Simulation summary

r²SCAN+U gives AlCrF6(01-12) [R-3] (terminated by F over 2 F) a μ_loc (topmost Cr atoms) of 2.25 μB.
DFT (r2SCAN) predicts that rhombohedral BaBiO3(0001) [R-3] (terminated by a half layer of Bi over BaO3, from the bulk band edges) has an ionization energy of 3.69 eV.
DFT (r2SCAN) gives Ba6Fe8S15(101) [I4/m] (terminated by Fe over 3 S, from the bulk band edges) a conduction band minimum below the vacuum level of 4.62 eV.
r²SCAN with HSE06 band edges gives N on As's site in ZnAs [Pbca] (in the growth that favours it most) a ΔE_f(q = 0) with the Fermi energy at the VBM of 2.60 eV, a ΔE_f(q = -1) with the Fermi energy at the VBM of 3.65 eV and a ΔE_f(q = -2) with the Fermi energy at the VBM of 4.04 eV.
DFT (r2SCAN) gives a neutral Ba vacancy in BaZnGe [P63/mmc] (Ba-rich) an energy of formation of 3.31 eV.
hybrid DFT (HSE06) gives a Ca self-interstitial in CaTe2O5 [P2_1/c] (remark: further charges may be stable) an ε(+2/0) − E_v of 3.59 eV and an E_c − ε(+2/0) of 1.13 eV.
hybrid DFT (HSE06) predicts that C9H6N3O7Tb [P-1] (remark: 4f levels left out) has a theoretical band gap energy E_g of the free-standing monolayer of 3.37 eV.
DFT (r2SCAN) predicts that LiGe2N3(100) [Cmc2_1] (terminated by N over Ge) has a γ_surf of 2.30 J/m2.
r²SCAN+rVV10 predicts that GaSiSe(0001) [R-3m] (terminated by Se over Ga) has a γ_surf of 0.13 J/m2.
hybrid DFT (HSE06) predicts that Ag2GaBSe4(101) [I-4] (terminated by Ag over Se and Ag, from the bulk band edges) has a conduction band minimum below the vacuum level of 3.63 eV.
DFT (r2SCAN) gives the (10-11) surface of C14 TaCo2 [P63/mmc] (ending in half a plane of Co over 2 Co) a perpendicular relaxation of the outermost cobalt atoms away from the slab's central plane of -0.38 Å.
r²SCAN+rVV10 predicts that SrLaGaS4(001) [P2_1/m] (terminated by Sr over S, from the bulk band edges) has a conduction band minimum below the vacuum level of 1.86 eV.
hybrid DFT (HSE06) gives a random alloy of Nb0.25Ta0.75ON [P2_1/c] a theoretical band gap including spin-orbit coupling of 2.97 eV, a theoretical min. direct gap of 3.20 eV and a theoretical bandgap bowing coefficient b of 0.38 eV.
DFT (r2SCAN) predicts that dilute substitutional B on the Ge site in tetragonal Nb5Ge3 has a dissolution enthalpy under solute-saturated conditions of 1.13 eV and a change in volume on solute incorporation of -8.8 Å³ per solute atom.
DFT (r2SCAN) gives YAgSn2S4(10-1) [P2/m] (terminated by a half layer of AgSn over S) a γ_surf of 0.17 J/m2.
r²SCAN+rVV10 with HSE06 band edges gives substitutional F on the Se site in Mg2Ga2SeS4 [P-3m1] (at the chemical potential limit most favorable to the defect) a defect formation energy at mid-gap of 0.51 eV.